Calculated properties

Q: What does SCAN give for In4AsN3 (P-43m) (+0.75% uniaxial strain along [111])?
A: The volume is 18.3 Å^3/atom.

Task: estimate the GGA-PBEsol result for Ag2Cd (P6_3/mmc) (on the lattice of Cu2Cd).
Answer: near-Fermi-level density of states (DOS, window half-width ≈ 0.4 eV) 0.319 states/eV per atom

Task: estimate the LDA result for TiNbRu4 (F-43m).
Answer: near-Fermi-level density of states (DOS, window half-width ≈ 0.2 eV) 1.136 states/eV per atom

Q: What does SevenNet-l3i5 (machine-learned potential) give for cubic perovskite KPbBr3?
A: The volume is 42.5 Å^3/atom.

Q: What does PET-OMat-S (machine-learned potential) give for In2GaAl2N5 (R3m)?
A: The volume is 12.9 Å^3/atom.

Task: estimate the GGA-PBE result for HfSnO4 (Cmmm).
Answer: ε_s 17.9

Q: What does GGA-PBE give for CrTaS4 (P-6m2) (on the lattice of CrTaSe4)?
A: The net spin moment is 0.33 Bohr magnetons per atom.

Q: What does HSE06@PBE give for a free-standing 2D crystal of InS?
A: The EA is 4.16 eV.

In experiments on unstrained AlN (adamantine, P63mc), the band gap is 6.2 eV (300 K).
Task: estimate the GGA-PBE result for wurtzite AlN (-0.75% biaxial strain in the (0001) plane).
Answer: calculated min. direct gap 4.213 eV

Task: estimate the revPBE result for a free-standing 2D crystal of WV2S6.
Answer: net spin moment 0.10 Bohr magnetons per atom

Q: What does r²SCAN give for a sheet of AlBAs2?
A: The valence band maximum below the vacuum level is 5.30 eV.

Task: estimate the GGA-PBEsol result for Al2PSb (P-4m2).
Answer: frequency of the lowest Γ-point optical mode (negative values denote imaginary frequencies) 90.38 cm-1

Q: What does PBE+D3(BJ) give for In2AlAsSb2 (P3m1) (on the lattice of Ga2AlAsSb2)?
A: The near-Fermi-level density of states (DOS, window half-width ≈ 0.2 eV) is 0.042 states/eV per atom.

Q: What does r²SCAN give for Hf3Cr3C4 (P3m1)?
A: The crystal density is 9.509 g/cm^3, the average nearest-neighbor distance is 2.118 Å, the lattice parameter along the a axis is 3.177 Å, the c-axis length is 14.78 Å and the average distance from the Cr site to its 3 nearest neighbors is 2.030 Å.

Task: estimate the revPBE result for TiNbSi4 (Pmma) (-3% biaxial strain in the (001) plane).
Answer: calculated E_gap 0.00 eV

Q: What does PBE+U give for Cs2VW3O12 (Cm)?
A: The net spin moment is 0.06 Bohr magnetons per atom.